Computed values

Formula & Case & Method & Remark & Result \\
\hline
Si0.5Ge0.5(100)-2×1 surface with one hydrogen atom bonded to each end of every dimer & reaction Si-H* + BCl3 → Si-Cl* + BHCl2, 1.22 nm² cell & ωB97M-V//r2SCAN+rVV10 & r2SCAN+rVV10 missed its lab check on barriers; one random arrangement of the alloy & activation energy from the adsorbed state 0.69 eV; apparent barrier (transition state vs. separated reactants) 0.33 eV \\
dimer-reconstructed Si(100)-(2×1) surface with each dimer atom capped by one H & etch step (*O)2(*SiH)SiF + HF(g) → (*O)2SiF2 + *SiH2 (HF breaking the Si-Si dimer bond; O inserted in two of its back bonds), 1.18 nm² cell & ωB97M-V//r2SCAN+rVV10 & r2SCAN+rVV10 missed its lab check on barriers & activation barrier relative to the adsorbed state 1.77 eV; energy of the transition state relative to the isolated reactants 1.49 eV; reverse reaction barrier 3.51 eV \\
hydroxylated α-cristobalite SiO2(101) with 4.9 single silanols per nm² & reaction O-InMe2* + O3 → O-InMe(CH2-OOOH)* (oxidant's insertion; following O-H* + InMe3 → O-InMe2* + CH4; the grafted In is bonded to one O and one OH of the surface), 1.63 nm² cell & RPBE//r2SCAN+rVV10 & not checked against measurements; an electron probably moves on adsorption; one determinant describes ozone poorly; the surface has already gained unpaired spins & activation barrier relative to the adsorbed state 0.66 eV; ΔE‡_overall, largest rise from any state to a subsequent one 0.87 eV \\
W(110) with 5.3 Cl per nm² on its terrace & etch step *WCl5 + *Cl → WCl6(g) (the W is an adatom, and takes Cl from the terrace), 1.13 nm² cell & RPBE//r2SCAN+rVV10 & not checked against measurements; a higher saddle may lie on the way & activation energy from the initial state 2.33 eV; E_TS − E_products(ads) 0.13 eV; largest cumulative energy rise from any state to a later one on the reaction and desorption pathway 2.80 eV \\
dimer-reconstructed Ge(100)-(2×1) surface with each dimer atom capped by one Cl & etch step (*Ge)2GeCl2 + HCl(g) → (*Ge)GeCl3 + *GeH (HCl breaking the Ge-Ge back bond; once the site has reacted with 1 HCl), 1.28 nm² cell & rev-vdW-DF2//r2SCAN+rVV10 & r2SCAN+rVV10 missed its lab check on barriers; includes the strain of a crowded layer & activation barrier relative to the adsorbed state 1.28 eV; energy of the transition state relative to the isolated reactants 1.11 eV; reverse reaction barrier 1.19 eV; max_(i<j) (E_j − E_i) along the reaction path 1.28 eV \\
α-phase Al2O3(0001) surface after hydroxylation, with an areal density of bridging OH of 15.3 nm⁻² & reaction O-H* + GaMe3 → O-GaMe2* + CH4 (first ligand exchange), 1.37 nm² cell & RPBE//r2SCAN+rVV10 & r2SCAN+rVV10 missed its lab check on barriers & activation barrier relative to the adsorbed state 1.21 eV; apparent activation energy (TS relative to the separated reactants) 1.32 eV; barrier for the back reaction of the adsorbed products 1.54 eV; max(E_j − E_i) over all states i and later states j of the reaction path, including the desorbed state 1.32 eV \\
clean AlN(10-10) surface & etch step *AlCl + HCl(g) → *AlCl-Cl + H (on 1 N) (HCl splitting its H-Cl bond; once the site has reacted with 1 HCl), 0.93 nm² cell & RPBE//r2SCAN+rVV10 & not checked against measurements; a barrierless path may exist; a higher saddle may lie on the way; the saddle covers only a later part of the step & activation energy relative to the start of the reaction path 0.31 eV; E(TS) − E(separated reactants) -2.25 eV \\
amorphous Si3N4 surface with 4.3 NH2 nm⁻² and 4.3 NH nm⁻² & reaction N-[C4H8O]* + Hf(NEtMe)4 → N-Hf(NEtMe)3* + [C4H8O]NEtMe* (Hf(NEtMe)4 = tetrakis(ethylmethylamido)hafnium) at a full inhibitor layer of butanal (bound by butanal → C4H8O*; 0.9 per nm²), 1.16 nm² cell & rev-vdW-DF2//r2SCAN+rVV10 & not checked against measurements; an unconfirmed saddle; crowded by its periodic images; its edge-sharing tetrahedra may be unusually reactive; one patch of a glass that a learned potential made; the slab has a lower form & activation energy from the adsorbed state 2.64 eV \\
a-Ta2O5 with a surface OH coverage of 4.7 per nm² & reaction O-H* + HfCp2Cl2 → O-Hf(C5H5)Cl2* + CpH (HfCp2Cl2 = dichlorobis(cyclopentadienyl)hafnium), 1.27 nm² cell & optB88-vdW//r2SCAN+rVV10 & r2SCAN+rVV10 missed its lab check on barriers; one patch of a glass that a learned potential made; the slab has a lower form & activation energy from the adsorbed state 1.01 eV; apparent barrier (transition state vs. separated reactants) -0.57 eV \\
amorphous HfO2 with 6.7 OH per nm² & reaction O-H* + AlMe2(OiPr) → O-AlMe2* + iPrOH (AlMe2(OiPr) = isopropoxodimethylaluminium), 1.19 nm² cell & optB88-vdW//r2SCAN+rVV10 & r2SCAN+rVV10 missed its lab check on barriers; includes a rearrangement of the surface; one patch of a glass that a learned potential made & activation energy from the adsorbed state 0.46 eV \\
Ir(111), with a quarter layer of O in fcc hollows (2×2) & reaction RuCp2 → Ru(C5H5)* + C5H5* (dissociative adsorption), 1.02 nm² cell & RPBE//r2SCAN+rVV10 & r2SCAN+rVV10 missed its lab check on barriers; a lower path may exist; the saddle covers only part of the step & activation barrier relative to the adsorbed state 0.40 eV; apparent activation energy (TS relative to the separated reactants) 1.71 eV; reverse barrier from an intermediate 0.02 eV; ΔE‡_overall, largest rise from any state to a subsequent one 1.71 eV \\